Computed values

According to r²SCAN+rVV10, a neutral H interstitial in CdMnSe2 (Cm) (32-atom cell) has a total spin magnetic moment of the cell of 1 Bohr magnetons and a highest spin magnetic moment among all atomic sites of 4.317 Bohr magnetons.
At the MACE-MPA-0+D3(BJ) (machine-learned potential) level, a (100) slab of Sr$_{4}$Bi$_{2}$O (I4/mmm, tetragonal) (film 7.6 angstroms in thickness) shows a surface energy per unit area of 0.82 J m-2.
According to DFT-r2SCAN, a (010) slab of MnP-type PdSi (Pnma, orthorhombic) (film 5.2 angstroms in thickness) has a work function φ of 4.62 eV.
At the PET-MAD-S 1.6+D3(BJ) (machine-learned potential) level, InGa$_{5}$N$_{6}$ (R3, rhombohedral) shows a formation energy of -0.61 eV atom⁻¹.
According to DFT-PBE, a (010) slab of TiNbSi$_{4}$ (Amm2, orthorhombic) (film 5.3 angstroms in thickness) has a density of states within about 0.2 eV of the Fermi energy of 0.654 states/eV per atom.
At the PW91 level, a (10-10) slab of hcp Ru (film 14.0 angstroms in thickness) (remark: doubtful: it includes the strain energy of another functional's geometry) shows a surface energy per unit area of 2.88 J m-2.
According to DFT-r2SCAN, a neutral Sc-on-In antisite in YSc2In2N5 (C2/m) (30-atom cell, from the pure elements) has a defect formation enthalpy ΔH$_{f}$ of -4.40 eV.
According to HSE06@PBE, a (11-20) slab of ordered Cs$_{0.5}$Na$_{0.5}$Cl (R-3m, rhombohedral) (film 4.4 angstroms in thickness) has a CBM depth below vacuum of 1.19 eV.
At the DFT (LDA) level, a (100) slab of ordered Cd$_{0.8}$Zn$_{0.2}$Te (Imm2, orthorhombic) (film 6.9 angstroms in thickness) shows a CBM depth below vacuum of 3.84 eV.
At the DFT (LDA) level, a neutral F interstitial in CdIn2Se4 (P-42m) (28-atom cell, from the pure elements) (remark: doubtful: it includes the strain energy of another functional's geometry) shows a defect formation enthalpy ΔH$_{f}$ of -2.00 eV.
At the DFT-r2SCAN level, the (010) surface of NbVO5 (Cm) (3.7 Å film) shows a mean NN distance of 1.736 angstrom, an extent of the slab's atomic coordinates along the surface normal of 2.761 angstrom and a separation of the closest pair of atoms of 1.601 angstrom.
According to HSE06@PBE, YBiSSe$_{2}$ (R3m, rhombohedral) has a computed lowest direct band-gap energy E$_{dir}$ of 1.684 eV.